Simulation summary

Tl₂U₃Te₆ in No. 12
functional: r²SCAN+rVV10
mean atomic volume: 37.5 A^3/atom

Ba₅Cr₃O₁₂F in No. 173
functional: r²SCAN+U
Cr atomic magnetic moment μ(Cr): 0.77 Bohr magnetons

C₁₇H₁₅NS in No. 4
functional: r²SCAN+rVV10
mean Bader atomic volume of carbon: 10.8 Å^3
mean Bader atomic volume of hydrogen: 6.5 Å^3
mean Bader atomic volume of nitrogen: 15.0 Å^3
mean Bader atomic volume of sulfur: 26.0 Å^3

Ni₂SiP in No. 14
functional: r2SCAN meta-GGA
nearest-neighbour Ni–P distance: 2.22 angstrom
nearest-neighbour Ni–Si distance: 2.32 angstrom

K₃FeO₃ in No. 12
functional: r²SCAN+U
electron band mass: 0.97 mₑ

TlCm₃O₆ in No. 36
functional: HSE06 hybrid DFT
calculated minimum vertical gap between the valence and conduction bands: 1.96 eV

Mg₁₄SnBi in No. 38
functional: r2SCAN meta-GGA
E_f: -0.01 eV per atom

CsFeNpS3 in Cmcm
functional: r²SCAN+rVV10
absolute local spin moment on Fe including SOC: 3.14 Bohr magnetons
absolute local spin moment on Np including SOC: 3.21 Bohr magnetons
net μ_spin (SOC): 0.12 μB per formula unit

ZrNb₂C₃ in No. 71
functional: r2SCAN meta-GGA
DOS at the Fermi level: 0.31 per eV per atom

SrMgI4 in P2/m
functional: r²SCAN+rVV10
E_f: -1.54 eV per atom

NaGdTiO₄ in No. 57
functional: HSE06 hybrid DFT
calculated minimum vertical gap between the valence and conduction bands: 4.23 eV

CrPd₃Cu in No. 15
functional: r2SCAN meta-GGA
ρ × λ (worst axis): 21.8 ×10⁻¹⁶ Ω m²

Ta₄NbSn₂ in No. 166
functional: r2SCAN meta-GGA
V_zz(Nb): -10.2 ×10²¹ V/m²
EFG asymmetry parameter η at the Nb site: 0.00
magnitude of the Nb quadrupole coupling constant: 79.0 MHz
highest pure quadrupole resonance frequency of niobium: 13.2 MHz
V_zz(Sn): 1.51 ×10²¹ V/m²
EFG asymmetry parameter η at the Sn site: 0.00

Ti3MoGa2C2 in P3m1
functional: r2SCAN meta-GGA
imaginary part of the interband dielectric function at 3 eV: 17
imaginary part of the interband dielectric function at 5 eV: 14

Ta4VMo in P4/mmm
functional: r2SCAN meta-GGA
absolute local spin moment on V including SOC: 1.26 Bohr magnetons

Ti₂Ta₅ in No. 139
functional: r2SCAN meta-GGA
NN Ta–Ta separation: 2.84 angstrom
nearest-neighbour Ti–Ta distance: 2.85 angstrom

SrAg(SeO₃)₂ in No. 15
functional: r²SCAN shifted to the HSE06 gap
calculated absorption threshold measured from the band-gap energy: 0.04 eV
direct absorption onset at α = 10 μm⁻¹: 2.28 eV
α at 589 nm (direct transitions only): 0.00 per μm
ideal solar cell efficiency for a 0.5 μm thick absorber with direct absorption only: 7.8 %

RbCuMgSe₂ in No. 67
functional: r²SCAN+rVV10
electron band mass: 0.42 mₑ

Pd₅Pt₄In₄ in No. 87
functional: r2SCAN meta-GGA
imaginary part of the interband dielectric function at 0.5 eV: 77
imaginary part of the interband dielectric function at 0.75 eV: 47
imaginary part of the interband dielectric function at 1 eV: 33
imaginary part of the interband dielectric function at 1.25 eV: 28
imaginary part of the interband dielectric function at 1.5 eV: 23
imaginary part of the interband dielectric function at 2 eV: 15

YAg₃Al₂ in No. 65
functional: r2SCAN meta-GGA
Y 4d PDOS at E_F (states/eV/Y atom): 0.83
Ag 4d PDOS at E_F (states/eV/Ag atom): 0.054
Al 3p PDOS at E_F (states/eV/Al atom): 0.36

CaY3Au4 in R-3m
functional: r2SCAN meta-GGA
4d orbital population per Y atom (occupied states): 2.2
Y 4d-band center vs. E_F (occupied states): -2.55 eV
5d orbital population per Au atom (occupied states): 9.6
Au 5d-band center vs. E_F (occupied states): -4.96 eV

Rb₂SrCeTe₄ in No. 10
functional: r²SCAN + spin-orbit coupling
magnitude of the valence-band spin splitting: 0.00 meV
α (VB spin splitting): 0.00 eV Å
conduction-band spin splitting Δ_c: 0.00 meV
k-linear conduction-band spin-splitting coefficient: 0.00 eV Å

CrNiPd₃ in No. 15
functional: r2SCAN meta-GGA
net spin moment: 0.00 Bohr magnetons per atom

LaAgSe2 in P212121
functional: r²SCAN+rVV10
E_f: -1.46 eV per atom

C₁₆H₂₈Cl₂Pt in No. 2
functional: r²SCAN+rVV10
electron effective mass m_n* (density of states): 12 mₑ
N_C (300 K): 1.1e+21 cm⁻³
energy separation between the two lowest conduction bands: 0.05 eV
valence-band hole effective mass: 24 mₑ
m*_DOS,h: 15 mₑ
effective DOS N_v (T = 300 K): 1.5e+21 cm⁻³

KCON₅ in No. 14
functional: r2SCAN meta-GGA
calculated energy band gap: 1.72 eV

C₁₂H₉Br₂O₄P in No. 7
functional: r²SCAN+rVV10
mean atomic volume: 11.6 A^3/atom

ScNi₂Ge₂Si in No. 139
functional: r2SCAN meta-GGA
nearest-neighbour Ni–Si distance: 2.22 angstrom
nearest-neighbour Ni–Ge distance: 2.29 angstrom
nearest-neighbour Sc–Si distance: 2.94 angstrom

C10H12N2O5 in P21
functional: r²SCAN+rVV10
electron band mass: 6.20 mₑ

In₂GaSn₃ in No. 12
functional: r2SCAN meta-GGA
5s orbital population per In atom (occupied states): 1.3
In 5s-band center vs. E_F (occupied states): -5.02 eV
5p orbital population per In atom (occupied states): 1.8
In 5p-band center vs. E_F (occupied states): -3.54 eV
4s orbital population per Ga atom (occupied states): 1.2
Ga 4s-band center vs. E_F (occupied states): -6.20 eV

CaZn in No. 63
functional: r2SCAN meta-GGA
remark: metallic, and in good metals electrons carry most of the heat
electronic thermal conductivity LσT at room temperature (Wiedemann–Franz): 41 W/(m K)
Pugh's ductility index (B/G): 2.37
speed of longitudinal sound waves: 4.03 km s⁻¹
transverse sound velocity: 2.09 km s⁻¹
mean acoustic wave velocity: 2.34 km s⁻¹
Debye temperature T_D: 235 K
κ_min: 0.52 W/(m K)

BaAgGe2 in Cmcm
functional: r2SCAN meta-GGA
average Ba Bader charge: 1.28 e
average Ag Bader charge: -0.39 e
average Ge Bader charge: -0.44 e